DFT results

Calculations on Ca5 Ge3 (space group No. 140) with r²SCAN+SOC yield a density of states N(E) averaged over approximately E_F ± 0.4 eV of 0.465 states/eV per atom.
With r²SCAN+SOC, we obtain for Au_Pt in Ge2 Hf6 Pt1 (space group No. 157) (1 of 6 replaced) a density of states N(E) averaged over approximately E_F ± 0.4 eV of 0.772 states/eV per atom.
Calculations on Ru_Al (q = 0) (10-fold site) in Al4 Pt1 Ru1 (space group No. 166) (24-atom host supercell) with HSE06 yield a density of states N(E) averaged over approximately E_F ± 0.4 eV of 0.427 states/eV per atom.
Calculations on a neutral Cr-on-As antisite in Cr3As (space group Pm-3n) (32-atom cell) with HSE06 yield a density of states N(E) averaged over approximately E_F ± 0.4 eV of 0.562 states/eV per atom.